Calculated properties

MoTaLiO6 (P2_1/c) was studied in DFT (LDA), where its energy of formation equals -2.65 eV per atom.
ZnCuPt2 (Fm-3m) was studied in DFT (PBEsol), where its density equals 15.96 g/cm³ and its states at Fermi level equals 0.17 per eV per atom.
YAgBi2 (P4/nmm) was studied in anisotropic Eliashberg theory in PBEsol, where its superconducting temperature by anisotropic Eliashberg theory equals 0.0 K.
Tl2GeSe3 (P-1) was studied in r2SCAN+rVV10, where its theoretical band gap equals 1.24 eV. Experiment gives it a band gap of 1.7 eV (triclinic).
Cu2P2SeS (Cc) was studied in DFT (r2SCAN), where its volume equals 18.2 Å³ per atom.
K4CO4 (I-4) was studied in DFT (r2SCAN), where its net moment equals 0.00 μB per atom.
AgC4N3 (Cmcm) was studied in r2SCAN, of the electrons alone, at long wavelengths, where its refractive index equals 1.604 and its birefringence equals 0.357.
Within DFT (r2SCAN), Sc2Se3 (R-3) is found to have a net moment of 0.00 μB per atom.
KGeSiH (P2_1/m) was studied in DFT (r2SCAN), where its density equals 2.81 g/cm³ and its cohesive energy equals 3.09 eV/atom.
Mo3CuTe4 (P-1) (compare: mixture) was studied in DFT (LDA), where its volume in LDA equals 21.87 Å³ per atom and its formation energy in LDA equals -0.166 eV per atom.
CoTaLiH5 (Imm2) was studied in DFT (r2SCAN), where its density equals 7.21 g/cm³, its energy above competing phases equals 155 meV/atom, its cohesive energy equals 3.31 eV/atom and its states at Fermi level equals 0.18 per eV per atom.
KCdSb3O6 (R3) was studied in GW (G0W0 from r2SCAN), where its theoretical band gap equals 3.03 eV.